Computed values

According to r2SCAN, tetragonal B2Al3N4P in No. 119 has an electron effective mass m* of 0.41 m_0.